Computed values

| Crystal | System | Method | Remark | Result |
|---|---|---|---|---|
| Ir(CH₂CHCH₂)₃* → Ir(CH₂CHCH₂)₂* + CH₂CHCH₂* on Ir(111) precovered with 7.4 O atoms/nm² | A = 1.61 nm² | harmonic transition-state theory on rev-vdW-DF2 | this method missed its lab check on clean surfaces' barriers; may be too fast, as any rise to the separated fragments isn't counted | log10 of the rate constant of the forward reaction in s⁻¹ at 200 °C 9.4; log10 of the rate constant of the forward reaction in s⁻¹ at 300 °C 9.9; log10 of the rate constant of the forward reaction in s⁻¹ at 400 °C 10.3 |
| reaction SiH3N(CH3)2* → N(CH3)2* + SiH3* on Si-terminated tetragonal MoSi2(112) precovered with 3.6 (Cp) per nm² | A = 1.65 nm² | harmonic transition-state theory on rev-vdW-DF2 | this method missed its lab check on clean surfaces' barriers; the layer rearranges into a higher form than its reference, and a lower one may exist; the search may have missed a lower arrangement of the layer; may be too fast, as any rise to the separated fragments isn't counted | log10 of the rate constant of the forward reaction in s⁻¹ at 200 °C -5.0; log10 of the rate constant of the forward reaction in s⁻¹ at 300 °C -2.3; log10 of the rate constant of the forward reaction in s⁻¹ at 400 °C -0.4; log10 of the reactive sticking probability at 300 °C, assuming no blocking by the layer -15.8 |
| CH₃OH* → CH₂OH* + H* on Ru(0001) precovered with 9.8 CO/nm² | A = 1.02 nm² | harmonic transition-state theory on r2SCAN+rVV10//rev-vdW-DF2 | the same calculation in rev-vdW-DF2 missed its lab check on clean surfaces' barriers | log10 of the rate constant of the forward reaction in s⁻¹ at 200 °C 2.1; log10 of the rate constant of the forward reaction in s⁻¹ at 300 °C 3.9; log10 of the rate constant of the forward reaction in s⁻¹ at 400 °C 5.2; 300 °C reverse rate constant per site at unit coverages, log10(k/s⁻¹) 4.0 |
| MoOBr(ads) → MoBr(ads) + O(ads) on Mo₃Si(110) (Si termination, Si precoverage 17.7 nm⁻²) | A = 1.35 nm² | harmonic transition-state theory on rev-vdW-DF2 | this method missed its lab check on clean surfaces' barriers; the surface itself rearranges; the saddle has no imaginary mode on a rigid slab; the search may have missed a lower arrangement of the layer | log10 of the rate constant of the forward reaction in s⁻¹ at 200 °C 7.0; log10 of the rate constant of the forward reaction in s⁻¹ at 300 °C 7.9; log10 of the rate constant of the forward reaction in s⁻¹ at 400 °C 8.6 |
| the reaction RuO4* → RuO3* + O* on Ru/Si-terminated CsCl-type RuSi(110) precovered with 4.1 I per nm² | 0.97 nm² cell | harmonic transition-state theory on RPBE//rev-vdW-DF2 | the surface itself rearranges; the layer rearranges into a higher form than its reference, and a lower one may exist; an earlier saddle may be higher; may be too fast, as any rise to the separated fragments isn't counted | log10 of the rate constant of the forward reaction in s⁻¹ at 200 °C 13.0; log10 of the rate constant of the forward reaction in s⁻¹ at 300 °C 13.1; log10 of the rate constant of the forward reaction in s⁻¹ at 400 °C 13.1; log10 of the reactive sticking probability at 300 °C, assuming no blocking by the layer 0.0 |
| reaction Ti(N(CH3)2)3(Cp)* + H* → Ti(N(CH3)2)3* + CpH* on Si-terminated C54-TiSi2(111) precovered with 13.2 H per nm² | A = 1.82 nm² | harmonic transition-state theory on optB88-vdW//rev-vdW-DF2 | the same calculation in rev-vdW-DF2 missed its lab check on clean surfaces' barriers; the surface itself rearranges; the layer rearranges into a lower form than its reference; the layer has a lower arrangement that the search missed; the search may have missed a lower arrangement of the layer; may include a further rebuilding of the surface; the barrier may be too low, as DFT didn't follow the whole path; only an estimate, as no saddle converged; may be too fast, as any rise to the separated fragments isn't counted | log₁₀(k1/s⁻¹), forward step, per site with θ = 1 for each adsorbed reactant, T = 200 °C -3.4; log₁₀(k1/s⁻¹), forward step, per site with θ = 1 for each adsorbed reactant, T = 300 °C -0.6; log₁₀(k1/s⁻¹), forward step, per site with θ = 1 for each adsorbed reactant, T = 400 °C 1.3 |
| the reaction Pt(cod)* + O* → Pt(cyclo[CH2CH2CHCHCH2CHCHCH])* + OH* on Pt(111) | cod: 1,5-cyclooctadiene | harmonic transition-state theory on RPBE//rev-vdW-DF2 | - | log₁₀(k1/s⁻¹), forward step, per site with θ = 1 for each adsorbed reactant, T = 200 °C -0.8; log₁₀(k1/s⁻¹), forward step, per site with θ = 1 for each adsorbed reactant, T = 300 °C 1.6; log₁₀(k1/s⁻¹), forward step, per site with θ = 1 for each adsorbed reactant, T = 400 °C 3.4; 300 °C reverse rate constant per site at unit coverages, log10(k/s⁻¹) 8.7 |
| elementary step SiBr₃CH₃(ad) → SiBr₃(ad) + CH₃(ad) on HfSi(210) terminated by Si atoms (axis order b < c < a) | - | harmonic transition-state theory on optB88-vdW//rev-vdW-DF2 | the same calculation in rev-vdW-DF2 missed its lab check on barriers; the path may rise further; only an estimate, as no saddle converged; further bonds break past the saddle | log10 of the rate constant of the forward reaction in s⁻¹ at 200 °C 11.2; log10 of the rate constant of the forward reaction in s⁻¹ at 300 °C 11.4; log10 of the rate constant of the forward reaction in s⁻¹ at 400 °C 11.5; 300 °C reverse rate constant per site at unit coverages, log10(k/s⁻¹) 4.3; log10 of the probability of reaction per surface impingement from the gas at 300 °C 0.0 |
| reaction AlH3(N(CH3)3)* → AlH2(N(CH3)3)* + H* on Al/Ni-terminated NiAl(110) precovered with 1.2 iPr-amd per nm² | 1.64 nm² cell, iPr-amd: N,N'-diisopropylacetamidinate | harmonic transition-state theory on RPBE//rev-vdW-DF2 | may be too fast, as any rise to the separated fragments isn't counted | log10 of the rate constant of the forward reaction in s⁻¹ at 200 °C 9.6; log10 of the rate constant of the forward reaction in s⁻¹ at 300 °C 10.2; log10 of the rate constant of the forward reaction in s⁻¹ at 400 °C 10.6; log10 of the reactive sticking probability at 300 °C, assuming no blocking by the layer -5.5 |
| splitting of surface-bound AlH₃(N(CH₃)₃) into surface-bound AlH₃ and N(CH₃)₃ fragments on the Al-terminated (10-11) face of Ni₂Al₃ | - | harmonic transition-state theory on r2SCAN+rVV10//rev-vdW-DF2 | the same calculation in rev-vdW-DF2 missed its lab check on barriers; the barrier may be too low, as DFT didn't follow the whole path | log10 of the rate constant of the forward reaction in s⁻¹ at 200 °C 1.8; log10 of the rate constant of the forward reaction in s⁻¹ at 300 °C 3.9; log10 of the rate constant of the forward reaction in s⁻¹ at 400 °C 5.4; 300 °C reverse rate constant per site at unit coverages, log10(k/s⁻¹) 4.6; log10 of the probability of reaction per surface impingement from the gas at 300 °C 0.0 |
| decomposition of adsorbed CH₂OH to adsorbed HCHO and adsorbed H on the nitrogen-terminated (10-11) face of ε-TaN | - | harmonic transition-state theory on r2SCAN+rVV10//rev-vdW-DF2 | the same calculation in rev-vdW-DF2 missed its lab check on barriers | log10 of the rate constant of the forward reaction in s⁻¹ at 200 °C 9.5; log10 of the rate constant of the forward reaction in s⁻¹ at 300 °C 10.1; log10 of the rate constant of the forward reaction in s⁻¹ at 400 °C 10.4; 300 °C reverse rate constant per site at unit coverages, log10(k/s⁻¹) -7.4 |
| the reaction Al(C2H5)3Br* → Al(C2H5)3* + Br* on Al-terminated D023-ZrAl3(110) | - | harmonic transition-state theory on r2SCAN+rVV10//rev-vdW-DF2 | the same calculation in rev-vdW-DF2 missed its lab check on barriers | log10 of the rate constant of the forward reaction in s⁻¹ at 200 °C 7.8; log10 of the rate constant of the forward reaction in s⁻¹ at 300 °C 8.7; log10 of the rate constant of the forward reaction in s⁻¹ at 400 °C 9.4; 300 °C reverse rate constant per site at unit coverages, log10(k/s⁻¹) 3.7 |
| the reaction HF* → F* + H* on Rh(111) precovered with 11.9 F per nm² | 1.01 nm² cell | harmonic transition-state theory on optB88-vdW//rev-vdW-DF2 | the same calculation in rev-vdW-DF2 missed its lab check on clean surfaces' barriers; an adsorbed state may be short-lived; the barrier may be too high, as the path starts above the reactants' lowest state; a lower path, on which other bonds change too, may exist; only an estimate, as no saddle converged | log10 of the rate constant of the forward reaction in s⁻¹ at 200 °C -13.4; log10 of the rate constant of the forward reaction in s⁻¹ at 300 °C -8.7; log10 of the rate constant of the forward reaction in s⁻¹ at 400 °C -5.4 |
| reaction Co(EtCp)* → Co(cyclo[C(CHCH3)CHCHCHCH])* + H* on Co/Si-terminated CoSi2(110) | - | harmonic transition-state theory on r2SCAN+rVV10//rev-vdW-DF2 | the same calculation in rev-vdW-DF2 missed its lab check on barriers | log10 of the rate constant of the forward reaction in s⁻¹ at 200 °C 6.6; log10 of the rate constant of the forward reaction in s⁻¹ at 300 °C 7.6; log10 of the rate constant of the forward reaction in s⁻¹ at 400 °C 8.4 |
| SiHCl₃* → SiHCl₂* + Cl* on the Ni/Si-terminated NiSi(010) surface (lattice parameters b < a < c) | - | harmonic transition-state theory on rev-vdW-DF2 | this method missed its lab check on barriers | log10 of the rate constant of the forward reaction in s⁻¹ at 200 °C 10.0; log10 of the rate constant of the forward reaction in s⁻¹ at 300 °C 10.5; log10 of the rate constant of the forward reaction in s⁻¹ at 400 °C 10.8; 300 °C reverse rate constant per site at unit coverages, log10(k/s⁻¹) 4.9; log10 of the probability of reaction per surface impingement from the gas at 300 °C 0.0 |
| the reaction Co(acac)2* → Co(CH3C(O)CHC(CH2)O)(acac)* + H* on Co/Si-terminated CoSi(100) precovered with 20.5 Co per nm² | 1.56 nm² cell, acac: acetylacetonate | harmonic transition-state theory on rev-vdW-DF2 | this method missed its lab check on clean surfaces' barriers; may be too fast, as any rise to the separated fragments isn't counted | log10 of the rate constant of the forward reaction in s⁻¹ at 200 °C 10.0; log10 of the rate constant of the forward reaction in s⁻¹ at 300 °C 10.3; log10 of the rate constant of the forward reaction in s⁻¹ at 400 °C 10.6; log10 of the probability of reaction per surface impingement from the gas at 300 °C 0.0 |